Computed values

trigonal Al3GaN3Sb (space group P3m1, trigonal), nanosheet, 1 layer thick / r2SCAN+rVV10 / theoretical VBM–CBM gap: 0.00 eV
hexagonal Ge6Mn6Zr (space group P6/mmm, hexagonal), (10-11) slab, t_film = 3.8 Å / r2SCAN / theoretical VBM–CBM gap: 0.00 eV
tetragonal AgInLa4 (space group P4/mmm, tetragonal), (110) slab, t_film = 5.5 Å / r2SCAN+D3(BJ)-ATM / theoretical VBM–CBM gap: 0.00 eV
WMoAl2 (space group P4mm), (110) surface, 11.4 Å film / HSE06 / theoretical VBM–CBM gap: 0.00 eV
tetragonal C3Hf2Zr (space group I4/mmm, tetragonal), (100) slab, t_film = 9.8 Å / PBEsol / theoretical VBM–CBM gap: 0.00 eV
monoclinic Ac2Cu2O5 (space group C2/m, monoclinic), (110) slab, t_film = 7.8 Å / SG4 / theoretical VBM–CBM gap: 0.68 eV
tetragonal MnMoTa2 (space group P4/mmm, tetragonal) / PBEsol / theoretical VBM–CBM gap: 0.00 eV
TiSe2O6 (space group P21/c) / PBE0-1/3 / theoretical VBM–CBM gap: 5.50 eV
monoclinic AgAu5Mn2Pd3 (space group Cm, monoclinic) / WC / theoretical VBM–CBM gap: 0.00 eV
Au3GaSn (space group P21/m) / r2SCAN+SOC / theoretical VBM–CBM gap: 0.00 eV
monoclinic Te6VZr2 (space group C2/m, monoclinic), nanosheet, thickness of 2 layers / PBEsol+DMFT / theoretical VBM–CBM gap: 0.00 eV
orthorhombic CY3 (space group Immm, orthorhombic), (010) slab, t_film = 9.9 Å / HSE12s / theoretical VBM–CBM gap: 0.00 eV
rhombohedral N3SiSr3 (space group R-3, rhombohedral) / HSE06 / theoretical VBM–CBM gap: 0.56 eV
monoclinic LaSSe (space group Cm, monoclinic) / GW (G0W0 from HSE06) / theoretical VBM–CBM gap: 2.59 eV
PtPd2Cu (space group Cmcm) / HSE06 / theoretical VBM–CBM gap: 0.00 eV
Ti3WIr2, (110) film, about 9 Å thick ({110} on the underlying cubic axes), with Rh for the outermost Ir / HSE03 / theoretical VBM–CBM gap: 0.00 eV